Simulation summary

At the r2SCAN+rVV10 level, KLaGa2I6 (space group R3, No. 146) shows an average atomic basin volume of potassium from Bader analysis of 23.1 Å3, an average atomic basin volume of lanthanum from Bader analysis of 23.4 Å3, an average atomic basin volume of gallium from Bader analysis of 24.4 Å3 and an average atomic basin volume of iodine from Bader analysis of 54.1 Å3.
At the r2SCAN shifted to the HSE06 gap level, weberite-type La3TaO7 (space group Cmcm) shows a refractive index n along [100] at λ = 589 nm of 2.11, a refractive index nb at 589 nm of 2.09 and a refractive index at 589 nm for light polarized along c of 2.08.
At the DFT (r2SCAN) level, hexagonal close-packed samarium shows a net moment of the non-4f electrons of 0.00 μB per formula unit.
At the r2SCAN shifted to the HSE06 gap level, calcium pyrovanadate (space group P-1, No. 2) shows a refractive index (589 nm, 17° from c) of 1.98, a refractive index n at 50° from [100] (λ = 589 nm) of 2.08 and a refractive index for 589 nm light polarised at an angle of 27° to the b-axis of 2.08.
At the DFT (r2SCAN) level, Sr2Rh9B6 (space group P6/mmm, No. 191) shows a single-crystal elastic constant C11 of 308 GPa, a single-crystal elastic constant C12 of 128 GPa, a single-crystal elastic constant C13 of 120 GPa, a single-crystal elastic constant C33 of 421 GPa and a single-crystal elastic constant C44 of 89.3 GPa.
At the DFT (r2SCAN) level, K2Cd(SeO3)2 (space group R-3m, No. 166) shows an average electron effective mass of 0.76 m_0.
At the DFT (r2SCAN) level, K2NaZnB5O10 (space group C2/c) shows an E_hull of 1 meV/atom, a cohesive energy per atom of 5.79 eV atom⁻¹ and a density of 2.58 g/cc. In experiments on it, the density is 2.663 g/cm³ (X-ray density).
At the r2SCAN+rVV10 shifted to the HSE06 gap level, LiScCl4 (space group P2/m, No. 10) shows a zero-frequency electronic refractive index of 1.81, an optical permittivity ε_opt of 3.29, a real part of the complex refractive index at 589 nm of 1.85, a Δn (long-wavelength limit) of 0.088, a birefringence Δn at 589 nm of 0.100 and a νd of 31.
According to DFT (r2SCAN), BaLaZrN3 (space group P21/m, No. 11) has a 5p orbital population per Ba atom (occupied states) of 5.9, a centroid of the occupied Ba 5p PDOS (E_VBM = 0) of -12.57 eV, a 5d orbital population per La atom (occupied states) of 1.6, a centroid of the occupied La 5d PDOS (E_VBM = 0) of -1.99 eV, a 4f orbital population per La atom (occupied states) of 0.2 and a centroid of the occupied La 4f PDOS (E_VBM = 0) of -1.34 eV.
According to r2SCAN+U, CaInMoF6 (space group P-31c, No. 163) has an In NQCC (absolute value) of 15.2 MHz, a frequency of the uppermost In NQR line of 2.54 MHz, a main component Vzz of the EFG tensor at Mo of 2.12 ×10²¹ V/m², a ηQ(Mo) of 0.00, a Mo NQCC (absolute value) of 1.13 MHz and a frequency of the uppermost Mo NQR line of 0.339 MHz.
At the DFT (r2SCAN) level, CsKMgH4 (space group Cmcm, No. 63) shows a 5p orbital population per Cs atom (occupied states) of 6.0, a centroid of the occupied Cs 5p PDOS (E_VBM = 0) of -7.71 eV, a 3p orbital population per K atom (occupied states) of 6.0, a centroid of the occupied K 3p PDOS (E_VBM = 0) of -13.28 eV, a 1s orbital population per H atom (occupied states) of 1.6 and a centroid of the occupied H 1s PDOS (E_VBM = 0) of -1.23 eV.
At the r2SCAN+rVV10 level, Cs2AgBr3Cl (space group Amm2) shows an average atomic basin volume of cesium from Bader analysis of 37.8 Å3, an average atomic basin volume of silver from Bader analysis of 25.0 Å3, an average atomic basin volume of bromine from Bader analysis of 40.5 Å3 and an average atomic basin volume of chlorine from Bader analysis of 33.8 Å3.